Calculated properties

Crystal & Symmetry & Case & Theory & Remark & Defect formation energy [eV] \\
\hline
SnSi$_{2}$Ge$_{3}$ & Cm, monoclinic & neutral H interstitial, 36-atom supercell, referenced to the pure elements & DFT (LDA) & doubtful: it includes the strain energy of another functional's geometry & 1.17 \\
TaTi$_{3}$Si$_{8}$ & Cm, monoclinic & neutral Si vacancy (site 1 of 6), 24-atom supercell, referenced to the pure elements & DFT-r2SCAN & - & 0.13 \\
MoW$_{3}$Si$_{8}$ & P2/m, monoclinic & neutral Si vacancy (site 1 of 4), 24-atom supercell, referenced to the pure elements & AM05 & doubtful: it includes the strain energy of another functional's geometry & 3.36 \\
magnesium metasilicate ilmenite & - & neutral H interstitial, 40-atom supercell, referenced to the pure elements & PBE+D3 & doubtful: it includes the strain energy of another functional's geometry & 5.06 \\
Hf3Zr2CN4 & Cm & neutral Hf vacancy (site 2 of 3), 30-atom cell, from the pure elements & DFT (LDA) & doubtful: it includes the strain energy of another functional's geometry & 4.71 \\
ZnMgO$_{2}$ & R$\bar{3}$m, rhombohedral & neutral Zn vacancy, biaxial ε$_{∥}$ = -1.6% in (0001) ({111} in cubic indices), 28 atoms/cell, μ$_{i}$ from the pure elements & DFT-PBEsol & doubtful: it includes the strain energy of another functional's geometry & 4.99 \\
LaCeSb$_{2}$Te$_{2}$ & P4mm, tetragonal & neutral La antisite on the Ce site, 24-atom supercell, referenced to the pure elements & MACE-MPA-0 (machine-learned potential) & - & -0.39 \\
Nb$_{3}$TaN$_{4}$ & Imm2, orthorhombic & neutral Nb vacancy (site 2 of 2), 32-atom supercell, referenced to the pure elements & PET-OMAD-S (machine-learned potential) & - & 1.49 \\
AlGa$_{3}$As$_{2}$Sb$_{2}$ & P3m1, trigonal & neutral Ga vacancy (next to 1 As and 3 Sb), 32-atom supercell, referenced to the pure elements & MACE-MPA-0 (machine-learned potential) & - & 1.57 \\
TaSbO$_{5}$ & Pm, monoclinic & neutral Sb antisite on the Ta site, 28-atom supercell, referenced to the pure elements & DFT-PBE & doubtful: it includes the strain energy of another functional's geometry & 5.77 \\
AlTlNi$_{6}$N$_{2}$ & P4/mmm, tetragonal & neutral B interstitial, 40-atom supercell, referenced to the pure elements & DFT-r2SCAN & doubtful: it includes the strain energy of another functional's geometry & 1.58 \\
Co$_{4}$CrTi & F$\bar{4}$3m, cubic & neutral Ti antisite on the Co site, 24-atom supercell, referenced to the pure elements & SevenNet-0 (machine-learned potential) & - & -0.30 \\